LDA on r2SCAN+rVV10 geometries predicts that a substrate-free HfO2 film 6 cation layers thick, cut parallel to the (001) plane of the monoclinic P21/c crystal (2×1 cell, bare, doped with 2 Al for Hf and 1 O vacancy per 53 Å² cell, dopants in the second cation layer) (remark: the same calculation in r2SCAN+rVV10 missed its lab check) has an Al segregation energy with respect to the middle of the slab (negative values favor segregation) of -0.360 eV per Al.